(10$\bar{1}$0) C2 Nb1 Ti1 surface (#166), film 4.5 angstroms in thickness / DFT (PBEsol) / mean distance to the nearest neighbour: 2.024 Å / distance between the film's outermost nuclei: 3.396 Å / shortest distance between two atoms: 1.999 Å
(11$\bar{2}$0) Au1 Ni1 Sn2 surface (#164), film 4.2 angstroms in thickness / MACE-MPA-0 (machine-learned potential) / surface energy: 0.71 J/m²